DFT results

| crystal | functional | remark | result |
|---|---|---|---|
| F-43m BAs(110) on F-43m ZnSe(110) | r2SCAN+rVV10 | - | work of separation 0.647 J/m²; shortest distance across 2.06 Å; interface dipole 0.379 eV |
| LaMg(111)/gold(111), coincidence cell 2 | r2SCAN+rVV10 | - | work of separation 2.76 J/m²; shortest distance across 2.71 Å; contact potential -2.54 eV |
| magnesium stannide (110)/potassium bromide (110) heterojunction, coincidence cell 2 | r2SCAN+rVV10 with HSE06 band edges | - | valence offset (film less substrate) 4.75 eV; conduction offset (film less substrate) -0.729 eV |
| calcium chloride (100)/germanium(100) heterojunction, coincidence cell 2 | r2SCAN+rVV10 with HSE06 band edges | - | valence offset (film less substrate) -3.99 eV; conduction offset (film less substrate) 2.39 eV |
| thallium(0001)–tin diselenide monolayer interface | r2SCAN+rVV10 | - | unrelaxed work of separation 0.752 J/m²; spacing 2.72 Å; work function of the contact 3.70 eV; change of vacuum level on adding the sheet 1.37 eV |
| YMg(100) on polar orthorhombic zirconia(110) | r2SCAN+rVV10 with HSE06 band edges | this method failed a lab check: a barrier's change between two metals on one substrate | electron barrier 0.910 eV; hole barrier 4.59 eV |
| Pm-3n Mo3Ge(100) on Pnnm RuSb2(101) | r2SCAN+rVV10 | this method failed a lab check: work of separation | work of separation 3.40 J/m² |
| neodymium oxysulfide (0001)/copper indium diselenide (101) | r2SCAN+rVV10 | - | work of separation 0.570 J/m²; shortest distance across 2.07 Å; interface dipole -1.07 eV |